First-principles data

Crystal & Case & Theory & Remark & Solution energy (taking up hexagonal La2O3 and HF and giving off monoclinic HfO2 and H2O) [eV per La] & Magnitude of the change on doping in the vacuum-level step [eV] \\
\hline
vacuum-separated Hf$_{0.5}$Zr$_{0.5}$O$_2$ (101) slab containing 6 cation planes and constructed from the tetragonal structure (space group P42/nmc) & indexed on a 3.6 × 3.6 × 5.2 Å cell, Hf and Zr in alternate planes, bare, doped with 1 La for Hf and 1 F for O per 45 Å² cell, dopants in the middle layers & LDA on r2SCAN+rVV10 geometries & not checked against measurements; the doped film is only metastable & -0.917 & 0.18 \\